Calculated properties

r²SCAN run on MgLa2Ir4Si3 (C222), substitutional Au on the Ir site (site 2 of 3), 1 of 12 replaced finished: mean density of states in a window of roughly ±0.4 eV centred on E_F = 0.530 states/eV per atom
r²SCAN run on RbInP (C2/m), (010) surface plane, thickness t = 10.4 Å finished: EA = 2.1 eV
BEEF-vdW run on ZrSn2PtSe8 (C2), two-dimensional crystal, N = 2 layers finished: harmonic average of the effective mass of holes over crystal directions = 0.546 mₑ
HSE run on GaAl2P3 (P31m), (10-10) surface, 5.8 Å film finished: avg. NN distance r_NN = 2.329 Å, geometric slab thickness excluding atomic radii = 4.190 Å, shortest interatomic contact = 2.300 Å
r2SCAN+D3(BJ) run on RbO8 (P4/mmm), neutral O vacancy, 36-atom cell finished: average nearest-neighbor outward relaxation at the defect site = -0.050 Å, maximum atomic displacement in the host lattice = 0.850 Å
mBEEF run on Hf5S5Se3Te2 (Cm), neutral Se-on-Te antisite (site 1 of 2), 30-atom cell finished: theoretical widest gap in the density of states around E_F = 0.507 eV, theoretical HOMO-LUMO gap = 0.507 eV
GGA-PBEsol run on NbCo (P63/mmc), neutral Nb vacancy (16-fold site), 36-atom cell finished: mean density of states in a window of roughly ±0.4 eV centred on E_F = 1.205 states/eV per atom
HSE run on InGa3P3Sb (Pmm2), neutral native Ga interstitial, 32-atom supercell finished: theoretical widest gap in the density of states around E_F = 0.620 eV, theoretical HOMO-LUMO gap = 0.000 eV
GGA-PBEsol run on Ni8Si (I4/mmm), substitutional Zn on the Ni site (next to 11 Ni and 1 Si), 1 of 24 replaced finished: mean density of states in a window of roughly ±0.4 eV centred on E_F = 1.363 states/eV per atom, electron spin polarization in an energy window around E_F = -18.21 %, maximum local spin moment = 0.239 μB
r²SCAN run on Mg3Al2Se6 (R3), neutral Al-on-Mg antisite, 33-atom cell, from the pure elements finished: formation enthalpy = 2.5 eV
MACE-MPA-0 (machine-learned potential) run on Fe3Co3Ni2 (R-3m) finished: arithmetic mean of the Voigt and Reuss shear moduli = 45.03 GPa, aggregate Young's modulus Y (VRH) = 123.7 GPa, elastic stiffness constant C11 = 275.6 GPa, elastic stiffness constant C12 = 117.4 GPa, elastic stiffness constant C13 = 91.06 GPa, elastic stiffness constant C33 = 310.4 GPa
HSE run on HfPdNiAl (P6_3mc), substitutional Cu on the Ni site, 1 of 8 replaced finished: mean density of states in a window of roughly ±0.4 eV centred on E_F = 0.396 states/eV per atom